Task: estimate the DFT-r2SCAN result for zinc-blende-type Al0.75Sc0.25N alloyed with Si, with cation-site fractions of 18.8% Si and 6.25% compensating vacancies (fully relaxed, single Al24Sc12Si9N48 SQS) (remark: the same calculation in HSE06 missed its lab check).
Answer: calculated E_g (counting any defect levels) 2.42 eV

Task: estimate the r2SCAN+rVV10 result for the reaction O-H* + HfCl4 → O-HfCl3* + HCl at a full inhibitor layer of acetylacetone (enol) (bound by Hacac + OH* → C5H7O2* + H2O; 2.5 per nm²) on disordered RuO2 layer on Ru(0001), with 3.8 OH per nm² (a model of ruthenium's native oxide) (1.57 nm² cell) (remark: not checked against measurements; one patch of a glass that a learned potential made).
Answer: overall reaction energy, separated reactants to separated products -1.54 eV

Q: What does rev-vdW-DF2 give for the overall reaction Mo(PF3)6(g) + 18 H2(g) → Mo(s) + 6 PH3(g) + 18 HF(g) (remark: this method missed its lab check, putting depositions too far uphill)?
A: The ΔE_rxn (electronic) is 11.46 eV, the ΔG_rxn (200 °C, each gas at 1 bar) is 7.08 eV, the ΔG_rxn (300 °C, each gas at 1 bar) is 5.94 eV and the ΔG_rxn (400 °C, each gas at 1 bar) is 4.83 eV.

Q: What does DFT-r2SCAN give for copper in an interstitial position in alpha-quartz SiO2 (q = +1) (remark: such values missed their lab check; the frozen core may make Si's shifts 10 to 20% too large)?
A: The initial-state Si 2p core-level binding energy shift relative to the pristine crystal, averaged over 2 atoms at 2.8 Å from the defect center (lower value of 2 inequivalent site types at that distance) is 1.22 eV, the initial-state Si 2p core-level binding energy shift relative to the pristine crystal, averaged over 2 atoms at 2.8 Å from the defect center (higher value of 2 inequivalent site types at that distance) is 1.29 eV, the initial-state ΔBE(Si 2p) vs. defect-free crystal (single atom at r = 3.3 Å from defect center) is 0.95 eV and the initial-state ΔBE(Si 2p) vs. defect-free crystal (single atom at r = 3.4 Å from defect center) is 0.90 eV.